Simulation summary

[r²SCAN] amorphous InGaZnO4 of low density (5.24 g/cm³), O atom (bonded to 2 In and 1 Ga; 2.94 Å from the defect) at an O vacancy (charge +2; the missing O was bonded to 2 Ga and 1 Zn; nearest metals Zn at 1.7 Å, Ga at 2.6 Å, Ga at 2.8 Å, Ga at 3.6 Å and Ga at 3.7 Å) (remark: not checked against measurements; a learned potential made the glass; includes a lasting rearrangement of the glass; without the cell's charged background, about 0.2 eV higher per unit of positive charge; with the core hole its sign may differ): O 1s BE shift (initial state only) vs. mean O BE of the defect-free film = -0.12 eV, ΔEB(O 1s, initial state) with respect to the same site in the defect-free cell = 0.05 eV